Computed values

| Formula | Symmetry | Case | Method | Remark | Result | lab value |
|---|---|---|---|---|---|---|
| hexagonal CuGeLu3Se7 | P63 | - | r2SCAN+rVV10 | - | net spin moment 0.00 μ_B/atom | - |
| trigonal As2CaMg2 | P-3m1 | - | r2SCAN+rVV10 | - | maximum M_2 (longitudinal acoustic mode) 4.07 10⁻¹⁵ s³/kg; highest value of the Brillouin figure n⁷p²/(ρv) 64.0 10⁻⁹ m² s/kg; dn_avg/dP -0.75 10⁻³ per GPa; highest photoelastic stress coefficient 11.56 per TPa | - |
| trigonal CaP2Zn2 | P-3m1 | - | evGW0 | - | computed band-gap energy 1.87 eV | - |
| tetragonal BaSe3 | P-421m | - | HSE06 with spin-orbit coupling, on the junction's k-mesh | - | computed band gap of the junction material with spin-orbit coupling 1.85 eV | - |
| tetragonal Au4Mg2Sr | I4/mmm | (111) slab | DFT (r2SCAN) | - | specific surface energy 0.86 J m⁻² | - |
| trigonal Bi4GeSe7 | P-3m1 | - | r2SCAN+rVV10 | - | formation energy -0.39 eV per atom | - |
| hexagonal La10O3Si8 | P6/mmm | - | r2SCAN, from the optical spectrum | - | conduction-electron plasma energy 1.96 eV | - |
| tetragonal Cd3MgSe4 | I-42m | (103) slab | DFT (r2SCAN) | - | specific surface energy 0.58 J m⁻² | - |
| orthorhombic AsMg3N | Pnma | - | DFT (r2SCAN) | - | density 3.59 g/cc; energy relative to competing phases -34 meV atom⁻¹ | - |
| Gd3Cu3Sb4 | I-43d | - | hybrid DFT (HSE06) | - | computed direct gap E_g^dir 0.52 eV | - |
| trigonal I3Pb2Pr4 | P-3m1 | - | rev-vdW-DF2 | 4f moments left out | net spin moment 0.00 μ_B/atom | - |
| rhombohedral Rh3Te8 | R-3 | - | DFT (r2SCAN) | - | modulus of rigidity 47 GPa; Young modulus 113 GPa | - |
| orthorhombic Al2CO | Pna21 | - | r2SCAN+rVV10 | - | average volume per atom 11.1 Å³ per atom | - |
| rhombohedral GaHgSbTe | R3m | - | HSE06+D3 | - | net spin moment 0.00 μ_B/atom | - |
| orthorhombic La2PtZn | Pmmn | non-spin-polarized | DFT (r2SCAN) | - | density 8.78 g/cc; cohesive energy E_c 4.51 eV per atom; N(E_F) 0.624 per eV per atom | - |
| cubic Al5CdO8 | F-43m | (111) slab | DFT (r2SCAN) | perhaps lowered by a distortion | specific surface energy 0.50 J m⁻² | - |
| CaTaN2 | R-3m | - | DFT-PBEsol | - | net spin moment 0.00 μ_B/atom | - |
| Mn3O4 | I41/amd | temperature: 300 | Boltzmann equation in PET-OMat, on a structure that the potential relaxed and DFT didn't | without scattering by spins | isotropic average of the lattice thermal conductivity κ_l at 300 K from MLP-based BTE calculations 12.05 W/m·K; maximum directional lattice thermal conductivity κ_lat at T = 300 K (BTE with MLIP force constants) 14.29 W/m·K; κ_L along the lowest-κ direction at 300 K (MLIP, BTE) 7.56 W/m·K; lattice thermal conductivity anisotropy ratio κ_max/κ_min at 300 K (BTE, machine-learned potential) 1.89; average lattice thermal conductivity without isotope scattering at 300 K from the Boltzmann transport equation with a machine-learned interatomic potential 12.06 W/m·K; BTE-calculated a-axis lattice thermal conductivity κ_L at T = 300 K using a machine learning potential (MLP) 14.29 W/m·K | thermal conductivity = 7.23 W/(m K) (ceramic, 310.9 K, bulk density 4.21 g/cm3, not fully dense), thermal conductivity = 7.23 W/(m K) (ceramic, 310.9 K, bulk density 4.21 g/cm3) |
| Y6Co2In | Immm | - | DFT (r2SCAN) | - | average volume per atom 25.8 Å³ per atom | - |
| LiCuO | I4/mmm | - | r2SCAN's bands fitted to HSE06's (with spin-orbit coupling) | - | E_g of the adopted band structure in HSE06 with spin-orbit interaction 2.42 eV | - |
| triclinic Mn3Na2O7 | P-1 | - | Boltzmann equation in r2SCAN+U | without scattering by spins | Tr(κ_ph)/3 at 300 K from the phonon Boltzmann equation at the r2SCAN+U level 7.92 W/m·K | - |
| Mg3ZnSe4 | P-43m | - | AMSET without the carriers' screening of phonons (r2SCAN's bands fitted to HSE06's, with spin-orbit coupling) | - | relative contribution of polar optical phonons to hole scattering in the pure crystal at 900 K 91 %; ratio of the maximum p-type power factor along the best axis to the worst-axis power factor at the same carrier concentration (AMSET, 900 K) 1.0; AMSET best-axis power factor S²σ at optimal hole doping at 900 K 9.3 μW/(cm K²); p-type conductivity at p = 10¹⁹ cm⁻³ and 900 K (AMSET) 5 S/cm; μ_p from AMSET at 900 K and 10¹⁹ holes/cm³ 3 cm2/V·s | - |
| Ta2MnAl3 | R-3m | - | r2SCAN, with independent particles | - | film k at 365 nm 2.61; index of refraction of the film at 365 nm 2.62 | - |
| tetragonal Ag2SiTe4Zn | I-4 | - | HSE06+D3 | - | formation energy -0.20 eV per atom | - |